DFT results

According to RPBE//rev-vdW-DF2, the reaction Ru(EtCp)(dmpd)(g) + 2 CH3OH(g) → Ru(s) + 7 C2H4(g) + 2 CO(g) (dmpd: 2,4-dimethylpentadienyl) (remark: this method missed its lab check, putting depositions too far uphill) has an electronic reaction energy of 3.70 eV, a reaction free energy with each gas at 1 bar (200 °C) of -1.62 eV, a reaction free energy with each gas at 1 bar (300 °C) of -2.61 eV and a reaction free energy with each gas at 1 bar (400 °C) of -3.58 eV.

At the transition-state theory on ωB97M-V//r2SCAN+rVV10 with a CCSD(T) cluster correction level, the reaction SnH4(g) + H* → SnH3* + H2(g) (exchange with a surface group; the two bonds swap partners) at a surface Ge atom on H-covered Ge(110) (1.36 nm² cell) (remark: not checked against measurements) shows a log10 of the rate of crossing the barrier in s⁻¹ (from the gas at 1 Torr, per free site, 300 °C) of -14.2, a log10 of the rate of crossing the barrier in s⁻¹ (from the gas at 1 Torr, per free site, 400 °C) of -11.6, a log10 of the rate of crossing the barrier in s⁻¹ (from the gas at 1 Torr, per free site, 500 °C) of -9.6, a log10 of the rate constant of crossing the barrier in s⁻¹ (from the adsorbed state, 300 °C) of -6.5, a log10 of the rate constant of crossing the barrier in s⁻¹ (from the adsorbed state, 400 °C) of -3.7 and a log10 of the rate constant of crossing the barrier in s⁻¹ (from the adsorbed state, 500 °C) of -1.6.

At the RPBE on rescaled rev-vdW-DF2 geometries level, inward diffusion of N at the Ir(100) surface (1.7 N atoms/nm², from its most stable site on the surface to that up to 2.15 Å deep) (remark: the real surface reconstructs, unlike this one) shows an overall barrier (without zero-point energy) of 2.41 eV.

According to ωB97M-V without VV10//ωB97X-D3(BJ), gaseous NC4H8 (name: the neutral radical of the pyrrolidino ligand) (remark: not checked against measurements) has a mean static electronic polarizability of 8.32 Å³.

According to PBEsol, the band of the N-H stretch of weakly hydrogen-bonded NH bonded to two Si (one mode per cell) at the reacting site before the step N-H* + Hf(NEtMe)4 → N-Hf(NEtMe)3* + HNEtMe on (0001) surface of β-Si₃N₄ bearing 6.0 NH₂ and 6.0 NH per square nanometer (1.5 nm² per periodic cell) has a mean length of the stretching bonds of 1.040 Å.

At the LC-ωPBE-D3(BJ)/SMD//B3LYP-D4 with no outer waters level, the aqueous half-reaction [SnF2(OH)4]²⁻ + 2 H⁺ + 2 e⁻ ⇌ [SnF2(OH)2]²⁻ + 2 H2O (remark: the same calculation in ωB97M-V/SMD missed its lab check; the method's mean absolute error on like measurements is 0.44 V) shows a standard reduction potential vs SHE of -0.17 V.

According to transition-state theory on optB88-vdW//r2SCAN+rVV10, the reaction MoCl5 → MoCl4* + Cl* at a full inhibitor layer of bis(dimethylamino)dimethylsilane (bound by SiMe2(NMe2)2 + H* → SiC4H12N* + C2H7N; 1.9 per nm²) on non-crystalline RuO₂ skin on Ru(0001) carrying 3.8 OH groups per nm² (native oxide of ruthenium, modelled) (surface cell area 1.57 nm², p = 10 Pa) (remark: not checked against measurements; from a constrained structure, not a true saddle; its electronic state is in doubt; one patch of a glass that a learned potential made; other bonds change too; the adsorbed precursor is ionized, so this holds only at about one per cell; with estimated vibrations) has a log10 of the forward rate per site in s⁻¹, ignoring the reverse reaction (400 °C) of 4.1.

At the binary-encounter-Bethe (BEB) theory on Hartree-Fock orbitals with an ωB97M-V threshold level, gaseous Ni(CO)2(PMe3) (name: dicarbonyl(trimethylphosphine)nickel) (remark: not checked against measurements; its ionization threshold is unsure; Hartree-Fock's electronic state may differ from DFT's) shows an electron-impact ionization rate coefficient (Maxwellian electrons, kT = 2 eV) of 4.9e-16 m³/s, an electron-impact ionization rate coefficient (Maxwellian electrons, kT = 3 eV) of 3.2e-15 m³/s, an electron-impact ionization rate coefficient (Maxwellian electrons, kT = 5 eV) of 2e-14 m³/s and an electron-impact ionization rate coefficient (Maxwellian electrons, kT = 10 eV) of 1.1e-13 m³/s.

According to ωB97M-V//r2SCAN+rVV10, the reaction [C2H3O2]* + Ru(chd)(CO)3 → [C2H3O2]Ru(chd)(CO)2* + CO (Ru(chd)(CO)3 = tricarbonyl(1,3-cyclohexadiene)ruthenium) at a full inhibitor layer of acetic acid (bound by AcOH + OH* → C2H3O2* + H2O; 3.4 per nm²) on non-crystalline SiO₂ with 4.1 surface OH groups per square nanometer (in-plane cell area 1.45 nm²) (remark: not checked against measurements; one patch of a glass that a learned potential made; the slab has a lower form) has a reaction energy (from the separated reactants to the adsorbed products) of 0.32 eV and a reaction energy (from the separated reactants to the separated products) of 0.62 eV.

According to DD-RSH-CAM, the W interstitial in tetragonal rutile stannic oxide (remark: a lower state may be missing; a charge may not be stable; the guest may have taken a host atom's site; this method missed its lab check on levels) has a zero phonon line (hole capture at charge +4) of 2.14 eV, a relaxation energy (hole capture at charge +4) of 2.21 eV, a mean phonon energy (hole capture at charge +4) of 50 meV and a classical barrier to nonradiative capture (hole capture at charge +4) of 0.00 eV.

According to r2SCAN + T-matrix and Boltzmann transport, a P dopant on an As site in ZB gallium(III) arsenide (neutral point defects, number density 1·10²⁰ cm⁻³) (remark: this method missed its lab check) has a mean phonon-defect scattering rate (0.5 THz) of 0.0046 ns⁻¹, a mean phonon-defect scattering rate (1 THz) of 0.082 ns⁻¹, a mean phonon-defect scattering rate (1.5 THz) of 0.55 ns⁻¹, a mean phonon-defect scattering rate (2 THz) of 3.8 ns⁻¹, a mean phonon-defect scattering rate (3 THz) of 22 ns⁻¹ and a mean phonon-defect scattering rate (4 THz) of 4.0 ns⁻¹.

According to LDA on r2SCAN+rVV10 geometries, a short-circuited Al(001)/BaTiO₃(001)/Al(001) capacitor with a tetragonal P4mm film (16 cation planes thick, ending in TiO2 below and BaO above, fcc Al strained to fit the film, abrupt single-domain model, polarized away from the top interface) (remark: not checked against measurements; an electrode reconstructed; carriers spilled into the film in r2SCAN+rVV10, so barriers and fields reflect a pinned band edge, not the interface) has an out-of-plane electric field in the film (negative if it opposes the polarization) of 1.0 MV/cm.

According to HSE06, a Sn dopant on a Si site in zinc-blende Ge₀.₅Si₀.₅ (atoms exchanged with reservoirs of the pure elements) (remark: not checked against measurements) has a formation energy with Fermi level in mid gap of 0.40 eV, a most stable charge with Fermi level in mid gap of 0.00 e and a formation energy with Fermi level at valence band top (charge 0) of 0.40 eV.

According to PBE0-D3(BJ)/SMD//B3LYP-D4, F⁻-mediated splitting of Si(OH)₃-NHCH₃ (SiCN model cluster) at its Si–N bond under aqueous conditions (associative attack at 1 molar etchant, with 3 more water molecules included explicitly) (remark: this method missed its lab check) has a Gibbs energy of the reactant complex relative to the separated reactants (25 °C) of 21.4 kJ/mol, a Gibbs energy of the first transition state relative to the separated reactants (Si-F forms, 25 °C) of 45.2 kJ/mol, a Gibbs energy of the first intermediate relative to the separated reactants (adduct, 25 °C) of 40.6 kJ/mol, a Gibbs energy of the second transition state relative to the separated reactants (H transfer, 25 °C) of 38.5 kJ/mol, a Gibbs energy of the second intermediate relative to the separated reactants (adduct, 25 °C) of 20.3 kJ/mol and a Gibbs energy of the third transition state relative to the separated reactants (H transfer, 25 °C) of 22.1 kJ/mol.

According to rev-vdW-DF2, MoO₂(a) → MoO(a) + O(a) on the Mo(321) facet (remark: this method puts whole depositions too far uphill) has a reaction energy (each species adsorbed separately) of 0.12 eV.

According to r2SCAN, an H atom (neighbours Zn at 1.62 Å (which has 3 O), Zn at 1.76 Å (4 O); nearest O at 2.54 and 2.58 Å) at an O vacancy holding two H (charge 0; as two H on metals; the missing O was bonded to 2 In and 2 Zn; nearest metals In at 1.9 Å, In at 2.2 Å, Zn at 2.3 Å, Zn at 2.3 Å and Ga at 3.4 Å) in InGaZnO₄ (amorphous, low density, 5.24 g/cm³) (remark: such values missed their lab check, which had only other elements; a learned potential made the glass) has a quadrupole coupling C_Q of ²H of 0.050 MHz and a field-gradient asymmetry η of 0.61.

According to HSE06, thiospinel nickel cobalt sulfide (r²SCAN geometry) has a mean Fermi velocity of 4.56 ×10⁵ m/s.

At the r2SCAN level, the La-Au compound LaAu₂ (P6/mmm) (r²SCAN geometry) (remark: the lattice has imaginary phonons at 295 K in one or more functionals) shows a mean Fermi velocity of 6.23 ×10⁵ m/s.

At the ωB97M-V//ωB97X-D3(BJ) level, gaseous Mo(CO)3(PH3) (name: tricarbonyl(phosphine)molybdenum) shows a change in the cation's energy on relaxing from the neutral's geometry of -0.38 eV and a change in the anion's energy on relaxing from the neutral's geometry of -0.09 eV.

At the ωB97M-V//ωB97X-D3(BJ) level, gaseous Mo(N(CH3)2)3Cl shows an energy of the triplet relative to the singlet of 15.7 kJ/mol.

At the ωB97M-V//r2SCAN+rVV10 level, the reaction GeH4(g) + Cl* → H* + GeH3Cl(g) (exchange with a surface group; the two bonds swap partners) at a surface Si atom on Cl-covered Si(001)-2×1, strained by −3.0% in its plane (in-plane supercell area 2.22 nm²) (remark: not checked against measurements; includes a rearrangement after desorption) shows a desorption energy of the gaseous product of -0.08 eV.

At the DD-r2SCAN level, a Sr dopant on an Al site in w-aluminum nitride (most stable configuration of each charge state) (remark: not checked against measurements) shows a transition level above valence band (+1/0) of 1.27 eV, a pressure coefficient of the transition level's height above the valence band (+1/0) of -1 meV/GPa and a pressure coefficient of the transition level's depth below the conduction band (+1/0) of 45 meV/GPa.

At the PBE0-D3(BJ)//ωB97X-D3(BJ) level, the dipolar dissociation (DD) channel e⁻ + CFBrI → Br⁻ + [CFI]⁺ + e⁻ (gas phase) (remark: not checked against measurements) shows a thermochemical threshold energy at 0 K of 8.19 eV.

According to PBEsol on rescaled r2SCAN geometries, an unsupported Ø 0.98 nm nanowire with [111] axial orientation, made of tantalum metal (Ta) (Im3̄m) (12 atoms in one repeat length) (remark: this method missed its lab check on elements' work functions) has a work function of 4.27 eV.